Simulation summary

GGA-PBE gives CoBiTe (space group No. 10) a N(E) within ~0.2 eV of EF of 0.559 states/eV per atom.

WC predicts that GdPtSn₂ (space group No. 123) has a N(E) within ~0.2 eV of EF of 0.611 states/eV per atom, a spin polarization near the Fermi level of -17.62 % and a maximum site-projected spin moment of 6.937 μ_B.

SCAN predicts that Ta₂Nb₂CN₃ (space group No. 156) has a N(E) within ~0.2 eV of EF of 0.249 states/eV per atom.

r2SCAN meta-GGA gives face-centered cubic metallic silver a N(E) within ~0.2 eV of EF of 0.258 states/eV per atom, a mean Fermi velocity ⟨vF⟩ of 14.71 10⁵ m/s, an isotropic shear modulus μ (Hill approximation) of 30.02 GPa, a polycrystalline Young's modulus (Hill) of 82.17 GPa, a C11 of 125.3 GPa and a C12 of 93.33 GPa. Experiment gives it a shear modulus of 30.3 GPa (293 K, isotropic aggregate), a Young's modulus of 79 GPa (polycrystal, 291 K, worked, static or longitudinal vibrations), a C11 of 119 GPa (single crystal) and a C12 of 93 GPa (single crystal, 300 K).

AM05 predicts that LiAu₃ (space group No. 139) has a N(E) within ~0.2 eV of EF of 0.222 states/eV per atom and a mean Fermi velocity ⟨vF⟩ of 11.28 10⁵ m/s.

WC predicts that NaCd (space group No. 59) (-1.2% uniaxial strain along [100]) has a N(E) within ~0.2 eV of EF of 0.385 states/eV per atom, an E_strain of 0.815 meV per atom and a σ (uniaxial, tension positive) of -0.731 GPa.

GGA-PBE predicts that a two-dimensional structure of MoReS₄ (+0.8% biaxial strain in its plane) has a N(E) within ~0.2 eV of EF of 0.584 states/eV per atom, an E_strain of 1.116 meV per atom and an average in-plane stress σ2D (+ tensile, − compressive) of 0.576 N/m.

GGA-PBEsol gives Ni₂InSb (space group No. 31) (-4.5% uniaxial strain along [001], other dimensions held) a N(E) within ~0.2 eV of EF of 0.439 states/eV per atom, an E_strain of 14.38 meV per atom and a σ (uniaxial, tension positive) of -6.359 GPa.

revTPSS gives Sn (space group Fm-3m) a N(E) within ~0.2 eV of EF of 0.523 states/eV per atom and a mean Fermi velocity ⟨vF⟩ of 15.44 10⁵ m/s.

revPBE predicts that HfZrNi₆ (space group No. 187) (+3% uniaxial strain along [11-20]) has a N(E) within ~0.2 eV of EF of 0.262 states/eV per atom.

vdW-DF-cx gives Ag3Cu3Bi2 (space group Pmm2) (-3% biaxial strain in the (001) plane) a N(E) within ~0.2 eV of EF of 0.386 states/eV per atom, an E_strain of 5.700 meV per atom and a mean in-plane stress σ∥ (positive = tensile) of -2.130 GPa.

DFT-LDA predicts that Ge₃C₂ (space group No. 44) (on the lattice of Si3C2) has a N(E) within ~0.2 eV of EF of 0.121 states/eV per atom.

GGA-PBEsol gives InCu (space group No. 221) a N(E) within ~0.2 eV of EF of 0.396 states/eV per atom and a mean Fermi velocity ⟨vF⟩ of 10.85 10⁵ m/s.

revPBE gives Ni₃AuCu₂Sn₂ (space group No. 6) (-2.4% biaxial strain in the (001) plane) a N(E) within ~0.2 eV of EF of 0.520 states/eV per atom, an E_strain of 2.404 meV per atom and a mean in-plane stress σ∥ (positive = tensile) of -0.600 GPa.

LAK gives In2O (space group Pn-3m) a N(E) within ~0.2 eV of EF of 0.402 states/eV per atom.

GGA-PBE predicts that WVO₄ (space group No. 119) (started as I-4m2) has a N(E) within ~0.2 eV of EF of 0.514 states/eV per atom, a spin polarization near the Fermi level of 77.40 % and a maximum site-projected spin moment of 2.020 μ_B.

GGA-PBE predicts that Mo2Ni3Ag3 (space group Pm) has a N(E) within ~0.2 eV of EF of 0.840 states/eV per atom.

DFT-LDA gives 1T-tantalum disulphide (space group No. 164) a N(E) within ~0.2 eV of EF of 0.449 states/eV per atom and a mean Fermi velocity ⟨vF⟩ of 5.787 10⁵ m/s.

AM05 gives Ti₂IrCu (space group No. 11) a N(E) within ~0.2 eV of EF of 0.891 states/eV per atom.

r2SCAN meta-GGA predicts that HfNb₂N₃ (space group No. 164) (at 5 GPa) has a N(E) within ~0.2 eV of EF of 0.405 states/eV per atom.

DFT-LDA predicts that CoNiSi₄ (space group No. 166) has a N(E) within ~0.2 eV of EF of 0.181 states/eV per atom.

optB88-vdW gives Cd₄Rh₂HgSi (space group No. 160) a N(E) within ~0.2 eV of EF of 0.410 states/eV per atom.

r2SCAN meta-GGA predicts that Ag₆InSn (space group No. 123) has a N(E) within ~0.2 eV of EF of 0.295 states/eV per atom.

GGA-PBE gives TiWN (space group No. 156) a N(E) within ~0.2 eV of EF of 0.404 states/eV per atom and a mean Fermi velocity ⟨vF⟩ of 5.406 10⁵ m/s.

SCAN gives Hf₂Zr₂C₃N (space group No. 160) (+2% uniaxial strain along [0001]) a N(E) within ~0.2 eV of EF of 0.157 states/eV per atom.

DFT-LDA gives Mg₂CuCd (space group No. 225) a N(E) within ~0.2 eV of EF of 0.277 states/eV per atom, a mean Fermi velocity ⟨vF⟩ of 12.28 10⁵ m/s, an isotropic shear modulus μ (Hill approximation) of 25.56 GPa, a polycrystalline Young's modulus (Hill) of 68.43 GPa, a C11 of 80.54 GPa and a C12 of 65.74 GPa.

GGA-PBEsol predicts that NiFe (space group No. 69) (+1% uniaxial strain along [100]) has a N(E) within ~0.2 eV of EF of 0.918 states/eV per atom, a spin polarization near the Fermi level of -51.75 %, a maximum site-projected spin moment of 2.590 μ_B, an E_strain of 0.856 meV per atom and a σ (uniaxial, tension positive) of 2.264 GPa. As measured, unstrained Fe0.5Ni0.5 (alloy, Fm-3m) has an ordered moment of 2.54 μB (single crystal, for Fe, 300 K, disordered, neutron scattering).

GGA-PBEsol predicts that ZrSi3C2Ge2 (space group P3m1) has a N(E) within ~0.2 eV of EF of 0.335 states/eV per atom.

WC predicts that CuCoAl₂ (space group No. 123) (on the lattice of TiCoAl2) has a N(E) within ~0.2 eV of EF of 0.660 states/eV per atom and a mean Fermi velocity ⟨vF⟩ of 4.162 10⁵ m/s.

GGA-PBE gives Ga₃AlN₂As₂ (space group No. 156) (at 7.5 GPa) a N(E) within ~0.2 eV of EF of 0.136 states/eV per atom.

GGA-PBE predicts that a two-dimensional structure of CdGeSe₃ has a N(E) within ~0.2 eV of EF of 0.432 states/eV per atom.

GGA-PBE gives Ti4MoN5 (space group C2/m) (-3% biaxial strain in the (001) plane) a N(E) within ~0.2 eV of EF of 0.363 states/eV per atom.